Calculations on TiCo4Cu [F-43m, cubic] with r2SCAN meta-GGA (remark: doubtful) yield a net magnetic moment μ of 0.9 μB per atom.

With r2SCAN meta-GGA, we obtain for sodium manganese dioxide (NaMnO2) [P2/c, monoclinic] (+1.5% [001] uniaxial strain, lateral dimensions fixed) a net magnetic moment μ of 0.0 μB per atom.

With r2SCAN+SOC, we obtain for Ce2Li2O2TeS [Imma, orthorhombic] a net magnetic moment μ of 0.2 μB per atom.

Calculations on Mg4Ce2PtCu [Amm2, orthorhombic] (shear strain of +3.38% between the [100] and [010] directions) with GGA-PBEsol yield a net magnetic moment μ of 0.2 μB per atom.

With HISS, we obtain for MnPtCu2 [P4/mmm, tetragonal] (under 7.5 GPa) a net magnetic moment μ of 1.2 μB per atom.

With DFT-LDA, we obtain for HfCo2Sn [Pm-3m, cubic] (remark: doubtful) a net magnetic moment μ of 0.0 μB per atom. In the lab, HfCo2Sn (L2_1, Fm-3m) shows a saturation moment per atom of 0.388 μB.

Calculations on BaPrAlO4 [I4mm, tetragonal] with DFT-LDA yield a net magnetic moment μ of 0.3 μB per atom.

Calculations on NpPt2Ge2 [I4/mmm, tetragonal] with HSE06 hybrid DFT (remark: not the ground state) yield a net magnetic moment μ of 0.9 μB per atom.

With MGGAC, we obtain for MoCo [Pm-3m, cubic] (remark: not the ground state) a net magnetic moment μ of 1.2 μB per atom.

With r2SCAN meta-GGA, we obtain for ZrTa2Fe3 [P4/mmm, tetragonal] (↑↓↑↓ spin stacking of (100) planes) a net magnetic moment μ of 0.0 μB per atom.

Calculations on Sr3MnBi2O9 [P-3m1, trigonal] with r2SCAN meta-GGA yield a net magnetic moment μ of 0.2 μB per atom.

With rVV10, we obtain for HfZrVS6 [R3, rhombohedral] a net magnetic moment μ of 0.1 μB per atom.